Computed values

| compound | space group | experimental value | theory | result |
|---|---|---|---|---|
| Sn3AsTe2 | P-3m1, trigonal | - | DFT-PBEsol | density 6.77 g/cm³; energy above competing phases 29 meV/atom; states at Fermi level 0.51 per eV per atom |
| NiAs-type nickel monotelluride | P63/mmc, hexagonal | density = 8.37 g/cm³ (NiAs type, X-ray density, X-ray powder diffraction), cohesive energy = 660 kJ/mol (heats of formation) | r²SCAN+rVV10 | density 8.59 g/cm³; energy above competing phases 35 meV/atom; cohesive energy 3.88 eV/atom; states at Fermi level 0.65 per eV per atom |